Calculated properties

At the r²SCAN level, an O atom (bonded to 3 In; 2.84 Å from the defect) at interstitial H (charge -1; as H on metal; nearest metals In at 1.8 Å, In at 2.2 Å, Zn at 2.4 Å, Ga at 3.1 Å and Ga at 3.3 Å) in amorphous InGaZnO₄ (a-InGaZnO₄) (remark: such values missed their lab check; a learned potential made the glass; usually not the lowest form at this charge; includes a lasting rearrangement of the glass) shows a quadrupole coupling C_Q of ¹⁷O of 4.10 MHz and a field-gradient asymmetry η of 0.35.

At the r2SCAN+rVV10 level, a free-standing (100) film of 8 cation layers cut from tetragonal (P42/nmc) Hf0.5Zr0.5O2 (indexed on a 3.6 × 3.6 × 5.2 Å cell, Hf and Zr in alternate planes, with 1 × (O replaced by NH) on each face per 37 Å² cell) (remark: the same calculation in HSE06 missed its lab check; it may have no barrier to the lower form; sensitive to the arrangement of H; only metastable; the k-mesh can miss a band edge) shows an ionisation energy (from the bulk band edge, mean of both faces) of 6.58 eV.

According to rev-vdW-DF2, the dissociation of adsorbed CH₃CH₂CH into adsorbed CH₃CH₂C and H on Rh(100) (remark: this method missed its lab check) has an activation barrier from the adsorbed reactant of 0.06 eV.

At the HISS level, a carbon dangling bond (three silicon neighbors) with added oxygen near the interface between SiO₂ and the polar faces of 4H-SiC (0.9 Å into the 4H-SiC from interface 2, the C face, (000-1), of 4H-SiC against SiO2) (remark: one site in one model; a lower structure may be missing; the same calculation in HSE06 missed its lab check) shows a transition level above valence band of 4H-SiC (+1/0) of 0.66 eV.

According to r2SCAN ΔSCF, a Ti atom (bonded to 5 N at 2.01 to 2.16 Å and 1 F at 2.21 Å; bonded to the added F; in the electrode's outer plane) at F on O's site (2.0 Å into the amorphous SiO2 from the electrode's outer plane) in a stack of amorphous SiO₂ sandwiched between TiN(001) electrodes with 1.7 additional O atoms/nm² (remark: atoms' shifts narrowly missed their lab check; one small model of the interface) has a core-level Ti 2p binding-energy shift (relative to the same atom without the defect) of 0.22 eV.

According to r²SCAN, N replacing O in theta-Al₂O₃ (space group C2/m) (on the O site with 3 Al neighbours at a mean 1.83 Å, net spin 1 μB at charge +2 and 0 μB at charge +1, in a metastable form at charge +1) (remark: from an extrapolated curve; such barriers missed their lab check, and real ones can be far lower) has a Marcus capture barrier (electron capture at charge +2) of 1.20 eV, a classical capture barrier from the configuration-coordinate curves (hole capture at charge +1) of 0.18 eV and a Marcus capture barrier (hole capture at charge +1) of 0.16 eV.

At the r2SCAN+rVV10 level, the reaction Y-O + NH3 → Y-NH2 + H-O of one molecule with one Y-O bond in amorphous Y2Si2O7 (at one 2.3 Å bond picked as typical, with the attacked Y bonded to 7 O, and the leaving O to 1 Si and 3 Y at angles of 98°, 105° and 129° to the bond) (remark: a learned potential made the glass) shows a computed gap of the cell at Γ (before the molecule comes) of 4.72 eV and a computed gap of the cell at Γ (with the molecule beside it, before it reacts) of 4.80 eV.

According to RPBE-D3//r2SCAN+rVV10, acetic acid adsorbed on bare GaP(110) (coverage 0.80 per nm², intact) (remark: the same calculation in r2SCAN+rVV10 missed its lab check) has an adsorption energy (negative if bound) of -0.82 eV.

According to HSE06 on r2SCAN geometries, a Zn atom (bonded to 4 O at 1.91 to 2.07 Å) in a-GaZnO (Ga:Zn = 5:1) (defect-free, quenched sample 3) (remark: such values missed their lab check; a learned potential made the glass) has a quadrupole coupling C_Q of ⁶⁷Zn of -14.0 MHz.

According to HSE, a complex of Ti replacing Hf and Si replacing Hf in monoclinic HfO₂ (charge +1, spin 1/2, about C1 symmetry, nucleus: O with 3 Hf at 2.07 to 2.18 Å and 1 O at 2.16 Å, 2.16 Å from the atom with the most spin) (remark: a lower, rearranged state exists) has a net p spin on the atom (in its PAW sphere) of 0.406 electrons.

According to HSE, an N dangling bond (backed by two Si) with Se in place of the N near the interface of Si2N2O on Si(001) (0.4 Å into the amorphous Si2N2O from interface 1) (remark: one site in one model; this method missed its lab check) has an isotropic Se-77 hyperfine coupling of the atom with the most spin (charge state +1) of -12.6 MHz.

According to r²SCAN, polar orthorhombic (Pca21) Hf0.5Zr0.5O2 with Ca on 6.25% of the cation sites and compensating vacancies on 3.12% of the O sites ((111) film at 0% biaxial strain, one quasi-random Hf15Zr15Ca2O62 cell, uniform polarization reversal through the tetragonal structure) (remark: the same calculation in r2SCAN+rVV10 missed its lab check; the tetragonal structure is distorted; real films switch at far lower fields) has an intrinsic coercive field from the path's steepest slope (forward) of 12.0 MV/cm and an intrinsic coercive field from the path's steepest slope (backward) of 7.4 MV/cm.

According to r2SCAN+rVV10, a 1T-PtSe₂-monolayer-supported Fe5 cluster (lowest heaped or upright form) has a shortest Fe-Fe distance within the cluster of 2.35 Å, a shortest distance to a surface Se atom of 2.40 Å, a net Bader charge on the cluster of 1.57 e, a net Hirshfeld spin moment on the cluster of 15.5 μB and an adhesion energy against the free cluster frozen in this shape (positive if bound) of 4.12 eV.

According to rev-vdW-DF2//r2SCAN+rVV10, the reaction Pb(C2H5)2* → Pb vacancy + Pb(C2H5)2(g) at a top Pb atom (originally bonded to 7 F) on β-PbF₂ (111) surface (1.35 nm² cell) (remark: not checked against measurements; a state may be metastable; includes a rearrangement of the surface; may include a rearrangement of the surface; the vacancy's form may be peculiar to r2SCAN+rVV10) has a desorption energy of the etch product of 1.35 eV.

At the HSE06 ΔSCF on r2SCAN geometries level, a metal with a share of the trapped electrons at an O vacancy (charge 0) in a-InGaZnO (In:Ga:Zn = 2:1:1) (remark: not checked against measurements; a learned potential made the glass; some sites may ionize in a larger cell) shows a core-level Zn 2p binding-energy shift (relative to its element's mean in the defect-free film, mean over 6 sites where that is Zn) of 0.08 eV, a core-level Zn 2p binding-energy shift (relative to its element's mean in the defect-free film, lowest of 6 sites where that is Zn) of -0.42 eV, a core-level Zn 2p binding-energy shift (relative to its element's mean in the defect-free film, highest of 6 sites where that is Zn) of 0.48 eV and a scatter (1σ) of the core-level Zn 2p binding-energy shift (over 6 sites where that is Zn) of 0.36 eV.

According to r2SCAN+rVV10//rev-vdW-DF2, SiH₂Cl₂(ad) → SiH₂Cl(ad) + Cl(ad) on RuSi(110) (CsCl prototype, Ru/Si-terminated) with Ru precoverage 16.5 nm⁻² (0.97 nm² cell) (remark: not checked against measurements; the program warned about an electronic state; an adsorbed state may be short-lived; it may split as it lands; the surface itself rearranges) has a reaction energy (each species adsorbed separately) of -2.59 eV.

At the HSE06 on r2SCAN geometries level, an additional Tl atom in F-doped silica glass (SiOF) with 7% F (charge +1, Fermi level at mid-gap, mean over cells' lowest sites) (remark: not checked against measurements; the glass is a bond-switching model) shows a solution energy (against a free Tl atom) of -2.34 eV.

According to LAK on r2SCAN geometries, an In atom (with a share of the trapped electrons; neighbours O at 2.12, 2.24, 2.33 and 2.45 Å; nearest metal In at 2.99 Å; 2.13 Å from the defect) at an O vacancy holding one H (charge -1; as H on metal; the missing O was bonded to 4 In; nearest metals In at 1.5 Å, In at 2.1 Å, In at 2.2 Å, In at 2.5 Å and Zn at 3.7 Å) in a-InGaZnO (In:Ga:Zn = 5:1:6) (remark: such values missed their lab check, which had only other elements; a learned potential made the glass; it may ionize in a larger cell; metals trap two of the electrons, and in HSE06 such forms are almost never as stable as charge +1) has a quadrupole coupling C_Q of ¹¹⁵In of -350 MHz and a field-gradient asymmetry η of 0.07.

At the RPBE//rev-vdW-DF2 level, the surface reaction CH₃CH₂I(ads) → CH₃CHI(ads) + H(ads) on Cp-covered Ir(111) (1.9 Cp nm⁻²) (1.61 nm² cell) (remark: the layer has a lower arrangement that the search missed; any barrier to entering the layer is left out; further bonds break past the saddle) shows an energy of the transition state relative to the gas-phase reactant of 1.51 eV.

At the r²SCAN level, a Zn atom (bonded to 3 O at 1.89 to 1.97 Å) in amorphous In-Zn oxide (In:Zn = 1:5) (defect-free, quenched sample 6) (remark: such values missed their lab check; a learned potential made the glass) shows a quadrupole coupling C_Q of ⁶⁷Zn of 44.6 MHz and a field-gradient asymmetry η of 0.52.

According to r2SCAN+rVV10//rev-vdW-DF2, the reaction HiPr-amd* → iPr-amd* + H* on Al/Cu-terminated η2-CuAl(001) (axes b < c < a) (HiPr-amd: N,N'-diisopropylacetamidine, iPr-amd: N,N'-diisopropylacetamidinate) (remark: not checked against measurements) has a reaction energy (each species adsorbed separately) of -0.45 eV.

According to RPBE//rev-vdW-DF2, the reaction Hf(N(CH3)2)3(NH2)(Cp)* → Hf(N(CH3)2)2(NH2)(Cp)* + N(CH3)2* on Hf/N-terminated HfN(100) (remark: this method puts whole depositions too far uphill) has a reaction energy (each species adsorbed separately) of -1.14 eV.

At the ωB97M-V/SMD//B3LYP-D4 level, the aqueous oxidation of the Ge-H bond of Ge(SiH₃)₃-H (a SiGe cluster model) by H₂O₂ with HF (3 further explicit waters, etchant at 1 mol/L, its parts already together, one-step oxidation) (remark: this method missed its lab check) shows a Gibbs energy of the reactant complex relative to the separated reactants (25 °C) of 28.3 kJ/mol and a Gibbs energy of the product complex relative to the separated reactants (25 °C) of -331.6 kJ/mol.

According to PBEsol on rescaled r2SCAN geometries, a free-standing 0.63 nm thick (10-11) film of Re (space group P63/mmc) (6 atomic layers, both faces Re-terminated and cut 0.35 Å above the next layer) (remark: this method missed its lab check on elements' work functions) has a work function of 5.07 eV.